crystal & symmetry & system & functional & strain energy [meV/atom] & ⟨σ_∥⟩ (tension positive) [GPa] \\
\hline
Cu₇Ag₂NiPt₂ & Pmmm & -2.4% biaxial strain in the (001) plane & EAM (force field) & 5.467 & -3.109 \\